Q: What does r2SCAN give for substitutional N neighboring substitutional Ge in diamond cubic Si (Fd-3m) (most favourable atomic arrangement for each defect charge)?
A: The minimum eigenvalue of the elastic dipole tensor P(q = +1), electron chemical potential at the VBM (positive for a defect that expands the host) is -13.9 eV, the intermediate principal value of the force dipole tensor (elastic dipole, positive for dilation of the crystal) in the +1 charge state, E<sub>F</sub> at the valence band top is -13.9 eV and the largest principal elastic dipole component, q = +1, Fermi level referenced to and set at the VBM (positive sign for lattice dilation) is -10.9 eV.

Task: estimate the DD-r²SCAN result for an O interstitial neighboring W at the In position in InGaZnO<sub>4</sub> (P2/m) (chemically ordered cations, lowest-energy relaxed structure in each charge state) (remark: not checked against measurements).
Answer: minimum eigenvalue of the elastic dipole tensor P(q = +1), electron chemical potential at the VBM (positive for a defect that expands the host) -0.5 eV, intermediate principal value of the force dipole tensor (elastic dipole, positive for dilation of the crystal) in the +1 charge state, E<sub>F</sub> at the valence band top 8.5 eV and largest principal elastic dipole component, q = +1, Fermi level referenced to and set at the VBM (positive sign for lattice dilation) 17.2 eV

Q: What does HSEsol give for the Mg vacancy in periclase (MgO) (most favourable atomic arrangement for each defect charge) (remark: the supercell may bias an open shell's anisotropy; not checked against measurements)?
A: The minimum principal component of the elastic dipole tensor for q = 0 (positive = expansive) is -0.2 eV, the second-largest principal component of the elastic dipole tensor for charge state 0 (positive if the defect expands the lattice) is 3.1 eV and the largest eigenvalue of the defect force-dipole tensor at charge 0 (positive when the defect expands the lattice) is 3.1 eV.

Task: estimate the r2SCAN result for F on O's site next to Mg on Hf's site in HfZrO4 (Pc) (an ordered alloy, in its lowest form at each charge) (remark: not checked against measurements).
Answer: minimum eigenvalue of the elastic dipole tensor P(q = -1), electron chemical potential at the VBM (positive for a defect that expands the host) -1.5 eV, intermediate principal value of the force dipole tensor (elastic dipole, positive for dilation of the crystal) in the -1 charge state, E<sub>F</sub> at the valence band top 1.1 eV and largest principal elastic dipole component, q = -1, Fermi level referenced to and set at the VBM (positive sign for lattice dilation) 3.4 eV

Task: estimate the HSE06 result for Li at the Ga position in β-Ga<sub>2</sub>O<sub>3</sub> (most favourable atomic arrangement for each defect charge) (remark: the supercell may bias an open shell's anisotropy; not checked against measurements).
Answer: minimum eigenvalue of the elastic dipole tensor P(q = -1), electron chemical potential at the VBM (positive for a defect that expands the host) 1.1 eV, intermediate principal value of the force dipole tensor (elastic dipole, positive for dilation of the crystal) in the -1 charge state, E<sub>F</sub> at the valence band top 1.2 eV and largest principal elastic dipole component, q = -1, Fermi level referenced to and set at the VBM (positive sign for lattice dilation) 3.2 eV

Task: estimate the HSE06 result for Cu at the Si position in 4H-SiC (P6<sub>3</sub>mc) (most favourable atomic arrangement for each defect charge) (remark: not checked against measurements).
Answer: minimum eigenvalue of the elastic dipole tensor P(q = -1), electron chemical potential at the VBM (positive for a defect that expands the host) 1.4 eV, intermediate principal value of the force dipole tensor (elastic dipole, positive for dilation of the crystal) in the -1 charge state, E<sub>F</sub> at the valence band top 1.4 eV and largest principal elastic dipole component, q = -1, Fermi level referenced to and set at the VBM (positive sign for lattice dilation) 13.8 eV

Task: estimate the DD-r²SCAN result for Mg at the Al position in θ-Al<sub>2</sub>O<sub>3</sub> (most favourable atomic arrangement for each defect charge) (remark: the supercell may bias an open shell's anisotropy; not checked against measurements).
Answer: minimum principal component of the elastic dipole tensor for q = 0 (positive = expansive) 5.5 eV, second-largest principal component of the elastic dipole tensor for charge state 0 (positive if the defect expands the lattice) 9.7 eV and largest eigenvalue of the defect force-dipole tensor at charge 0 (positive when the defect expands the lattice) 10.1 eV

Q: What does r2SCAN give for an Al-vacancy complex in C (Fd-3m) (most favourable atomic arrangement for each defect charge)?
A: The minimum eigenvalue of the elastic dipole tensor P(q = -1), electron chemical potential at the VBM (positive for a defect that expands the host) is -10.8 eV, the intermediate principal value of the force dipole tensor (elastic dipole, positive for dilation of the crystal) in the -1 charge state, E<sub>F</sub> at the valence band top is 25.5 eV and the largest principal elastic dipole component, q = -1, Fermi level referenced to and set at the VBM (positive sign for lattice dilation) is 25.5 eV.

Task: estimate the HSEsol result for F at the O position in monoclinic ZrO<sub>2</sub> (most favourable atomic arrangement for each defect charge) (remark: not checked against measurements).
Answer: minimum eigenvalue of the elastic dipole tensor P(q = +1), electron chemical potential at the VBM (positive for a defect that expands the host) -3.7 eV, intermediate principal value of the force dipole tensor (elastic dipole, positive for dilation of the crystal) in the +1 charge state, E<sub>F</sub> at the valence band top 0.7 eV and largest principal elastic dipole component, q = +1, Fermi level referenced to and set at the VBM (positive sign for lattice dilation) 2.7 eV

Q: What does r2SCAN give for a F interstitial defect neighboring substitutional C in α-Ge (most favourable atomic arrangement for each defect charge)?
A: The minimum eigenvalue of the elastic dipole tensor P(q = +1), electron chemical potential at the VBM (positive for a defect that expands the host) is -7.9 eV, the intermediate principal value of the force dipole tensor (elastic dipole, positive for dilation of the crystal) in the +1 charge state, E<sub>F</sub> at the valence band top is -7.5 eV and the largest principal elastic dipole component, q = +1, Fermi level referenced to and set at the VBM (positive sign for lattice dilation) is 3.0 eV.

Task: estimate the HSE06 result for Li at the In position in zinc-blende InP (F-43m) (most favourable atomic arrangement for each defect charge).
Answer: minimum eigenvalue of the elastic dipole tensor P(q = -1), electron chemical potential at the VBM (positive for a defect that expands the host) -5.0 eV, intermediate principal value of the force dipole tensor (elastic dipole, positive for dilation of the crystal) in the -1 charge state, E<sub>F</sub> at the valence band top -0.8 eV and largest principal elastic dipole component, q = -1, Fermi level referenced to and set at the VBM (positive sign for lattice dilation) -0.8 eV

Task: estimate the r2SCAN result for Zr on Ni's site in MnP-type NiSi (Pnma) (remark: not checked against measurements).
Answer: minimum principal component of the elastic dipole tensor (positive = expansive) 16.2 eV, intermediate principal elastic dipole component (sign convention: positive = expansive) 18.1 eV and largest principal value of the elastic dipole tensor (positive for lattice expansion) 20.8 eV

Q: What does r2SCAN give for Co at the Al position in cubic AlAs (most favourable atomic arrangement for each defect charge) (remark: not checked against measurements)?
A: The minimum principal component of the elastic dipole tensor for q = 0 (positive = expansive) is -5.4 eV, the second-largest principal component of the elastic dipole tensor for charge state 0 (positive if the defect expands the lattice) is -0.6 eV and the largest eigenvalue of the defect force-dipole tensor at charge 0 (positive when the defect expands the lattice) is -0.6 eV.

Q: What does r2SCAN give for interstitial F in HfSiO4 (I41/amd) (in the lowest form on its migration path) (remark: a rival form or path lies close; not checked against measurements)?
A: The minimum eigenvalue of the elastic dipole tensor P(q = +1), electron chemical potential at the VBM (positive for a defect that expands the host) is 3.7 eV, the intermediate principal value of the force dipole tensor (elastic dipole, positive for dilation of the crystal) in the +1 charge state, E<sub>F</sub> at the valence band top is 16.1 eV and the largest principal elastic dipole component, q = +1, Fermi level referenced to and set at the VBM (positive sign for lattice dilation) is 19.7 eV.

Q: What does HSE06 give for a N interstitial neighboring a N interstitial in wurtzite AlN (most favourable atomic arrangement for each defect charge) (remark: not checked against measurements)?
A: The minimum principal component of the elastic dipole tensor for q = 0 (positive = expansive) is 15.8 eV, the second-largest principal component of the elastic dipole tensor for charge state 0 (positive if the defect expands the lattice) is 19.8 eV and the largest eigenvalue of the defect force-dipole tensor at charge 0 (positive when the defect expands the lattice) is 35.4 eV.

Task: estimate the r2SCAN result for a F interstitial defect in body-centered cubic Nb (in the energetically most favorable arrangement on its migration route) (remark: the same calculation in PBEsol missed its lab check).
Answer: minimum principal component of the elastic dipole tensor (positive = expansive) 9.9 eV, intermediate principal elastic dipole component (sign convention: positive = expansive) 9.9 eV and largest principal value of the elastic dipole tensor (positive for lattice expansion) 15.8 eV

Q: What does r2SCAN give for Ti on Si's site in Si2N2O (Cmc21) (in its lowest form at each charge) (remark: not checked against measurements)?
A: The minimum principal component of the elastic dipole tensor for q = 0 (positive = expansive) is 4.2 eV, the second-largest principal component of the elastic dipole tensor for charge state 0 (positive if the defect expands the lattice) is 8.7 eV and the largest eigenvalue of the defect force-dipole tensor at charge 0 (positive when the defect expands the lattice) is 9.8 eV.

Task: estimate the HSE06 result for a W interstitial defect in baddeleyite-type HfO<sub>2</sub> (in the energetically most favorable arrangement on its migration route) (remark: a rival form or path lies close; not checked against measurements).
Answer: minimum eigenvalue of the elastic dipole tensor P(q = +2), electron chemical potential at the VBM (positive for a defect that expands the host) 8.8 eV, intermediate principal value of the force dipole tensor (elastic dipole, positive for dilation of the crystal) in the +2 charge state, E<sub>F</sub> at the valence band top 21.8 eV and largest principal elastic dipole component, q = +2, Fermi level referenced to and set at the VBM (positive sign for lattice dilation) 22.8 eV

Q: What does PBEsol give for Mg on Ru's site next to a vacancy of Ru in hcp Ru (P63/mmc) (in the lowest form on its migration path) (remark: a rival form or path lies close; this method missed its lab check)?
A: The minimum principal component of the elastic dipole tensor (positive = expansive) is -5.0 eV, the intermediate principal elastic dipole component (sign convention: positive = expansive) is -3.8 eV and the largest principal value of the elastic dipole tensor (positive for lattice expansion) is 0.3 eV.

Q: What does PBEsol give for a H interstitial defect in hcp Ti (in the energetically most favorable arrangement on its migration route) (remark: a rival form or path lies close; this method missed its lab check)?
A: The minimum principal component of the elastic dipole tensor (positive = expansive) is 1.2 eV, the intermediate principal elastic dipole component (sign convention: positive = expansive) is 1.2 eV and the largest principal value of the elastic dipole tensor (positive for lattice expansion) is 1.5 eV.

Q: What does HSE06 give for an Ar interstitial defect in A-type La<sub>2</sub>O<sub>3</sub> (in the energetically most favorable arrangement on its migration route) (remark: a rival form or path lies close; not checked against measurements)?
A: The minimum principal component of the elastic dipole tensor for q = 0 (positive = expansive) is 6.7 eV, the second-largest principal component of the elastic dipole tensor for charge state 0 (positive if the defect expands the lattice) is 15.9 eV and the largest eigenvalue of the defect force-dipole tensor at charge 0 (positive when the defect expands the lattice) is 15.9 eV.

Q: What does PBEsol give for an Ag interstitial defect in alpha-GaN (in the energetically most favorable arrangement on its migration route) (remark: a rival form or path lies close; not checked against measurements)?
A: The minimum eigenvalue of the elastic dipole tensor P(q = +1), electron chemical potential at the VBM (positive for a defect that expands the host) is 21.5 eV, the intermediate principal value of the force dipole tensor (elastic dipole, positive for dilation of the crystal) in the +1 charge state, E<sub>F</sub> at the valence band top is 23.0 eV and the largest principal elastic dipole component, q = +1, Fermi level referenced to and set at the VBM (positive sign for lattice dilation) is 25.6 eV.

Task: estimate the HSEsol result for Cu on Zn's site next to a vacancy of O in wurtzite ZnO (P63mc) (in its lowest form at each charge) (remark: not checked against measurements).
Answer: minimum eigenvalue of the elastic dipole tensor P(q = +2), electron chemical potential at the VBM (positive for a defect that expands the host) 8.4 eV, intermediate principal value of the force dipole tensor (elastic dipole, positive for dilation of the crystal) in the +2 charge state, E<sub>F</sub> at the valence band top 14.1 eV and largest principal elastic dipole component, q = +2, Fermi level referenced to and set at the VBM (positive sign for lattice dilation) 15.9 eV

Q: What does HSE06 give for As at the Si position in beta-Si<sub>3</sub>N<sub>4</sub> (most favourable atomic arrangement for each defect charge) (remark: not checked against measurements)?
A: The minimum eigenvalue of the elastic dipole tensor P(q = -1), electron chemical potential at the VBM (positive for a defect that expands the host) is 0.3 eV, the intermediate principal value of the force dipole tensor (elastic dipole, positive for dilation of the crystal) in the -1 charge state, E<sub>F</sub> at the valence band top is 4.9 eV and the largest principal elastic dipole component, q = -1, Fermi level referenced to and set at the VBM (positive sign for lattice dilation) is 18.4 eV.

Q: What does r2SCAN give for the As vacancy neighboring N at the As position in cubic GaAs (most favourable atomic arrangement for each defect charge)?
A: The minimum eigenvalue of the elastic dipole tensor P(q = +3), electron chemical potential at the VBM (positive for a defect that expands the host) is -4.3 eV, the intermediate principal value of the force dipole tensor (elastic dipole, positive for dilation of the crystal) in the +3 charge state, E<sub>F</sub> at the valence band top is -3.0 eV and the largest principal elastic dipole component, q = +3, Fermi level referenced to and set at the VBM (positive sign for lattice dilation) is 2.2 eV.

Q: What does r2SCAN give for interstitial H in C54 TiSi2 (Fddd) (in the lowest form on its migration path) (remark: a rival form or path lies close; not checked against measurements)?
A: The minimum principal component of the elastic dipole tensor (positive = expansive) is 1.1 eV, the intermediate principal elastic dipole component (sign convention: positive = expansive) is 2.1 eV and the largest principal value of the elastic dipole tensor (positive for lattice expansion) is 2.9 eV.

Q: What does r2SCAN give for an O interstitial neighboring Si at the In position in bixbyite In<sub>2</sub>O<sub>3</sub> (most favourable atomic arrangement for each defect charge) (remark: not checked against measurements)?
A: The minimum eigenvalue of the elastic dipole tensor P(q = +1), electron chemical potential at the VBM (positive for a defect that expands the host) is -7.9 eV, the intermediate principal value of the force dipole tensor (elastic dipole, positive for dilation of the crystal) in the +1 charge state, E<sub>F</sub> at the valence band top is -5.2 eV and the largest principal elastic dipole component, q = +1, Fermi level referenced to and set at the VBM (positive sign for lattice dilation) is 0.8 eV.

Q: What does DD-r²SCAN give for Mn at the Sn position in rutile SnO<sub>2</sub> (most favourable atomic arrangement for each defect charge) (remark: the supercell may bias an open shell's anisotropy; not checked against measurements)?
A: The minimum eigenvalue of the elastic dipole tensor P(q = -1), electron chemical potential at the VBM (positive for a defect that expands the host) is -7.5 eV, the intermediate principal value of the force dipole tensor (elastic dipole, positive for dilation of the crystal) in the -1 charge state, E<sub>F</sub> at the valence band top is -3.9 eV and the largest principal elastic dipole component, q = -1, Fermi level referenced to and set at the VBM (positive sign for lattice dilation) is -0.1 eV.

Task: estimate the HSE06 result for a H interstitial defect in ZnTe (F-43m) (most favourable atomic arrangement for each defect charge) (remark: not checked against measurements).
Answer: minimum eigenvalue of the elastic dipole tensor P(q = +1), electron chemical potential at the VBM (positive for a defect that expands the host) 5.0 eV, intermediate principal value of the force dipole tensor (elastic dipole, positive for dilation of the crystal) in the +1 charge state, E<sub>F</sub> at the valence band top 5.0 eV and largest principal elastic dipole component, q = +1, Fermi level referenced to and set at the VBM (positive sign for lattice dilation) 7.1 eV

Q: What does HSE06 give for B at the Si position neighboring As at the Si position in quartz (SiO<sub>2</sub>) (P3<sub>2</sub>21) (most favourable atomic arrangement for each defect charge) (remark: not checked against measurements)?
A: The minimum principal component of the elastic dipole tensor for q = 0 (positive = expansive) is -5.0 eV, the second-largest principal component of the elastic dipole tensor for charge state 0 (positive if the defect expands the lattice) is -3.8 eV and the largest eigenvalue of the defect force-dipole tensor at charge 0 (positive when the defect expands the lattice) is 0.8 eV.